Computed values

| Crystal | Case | Theory | Remark | Harmonic frequency [cm⁻¹] |
|---|---|---|---|---|
| α-cristobalite SiO2(101) with 4.9 single silanols per nm² | band of the Hf-Cl stretch of Cl bonded to Hf (one mode per cell) at the reacting site after the step O-HfCl3* + H → O-HfCl2* + HCl (earlier: HfCl4 binds at O-H and loses Cl as HCl), 1.6 nm² cell | PBEsol | such values missed their lab check in r2SCAN+rVV10; the product may have lower forms; less sure, as it couples to atoms that were held | 325 |